Formula	System	Method	Remark	Result
aqueous [Ce(C10H12N2O8)(H2O)2]⁻ ion	distorted dodecahedral, doublet, ligand bound by 2 amine N and 4 carboxyl O; ligand, in any protonation state: ethylenediaminetetraacetate	B3LYP-D4/C-PCM with no outer waters	-	d(O–H) of the most positively charged hydrogen 0.971 Å; zero-point vibrational energy 741.8 kJ mol⁻¹; coordination number of the Ce center 8
gas-phase DEA reaction HfFCl2 + e⁻ → HfCl2⁻ + F	-	ωB97M-V//ωB97X-D3(BJ)	not checked against measurements	thermodynamic energy threshold E_thr at 0 K 5.39 eV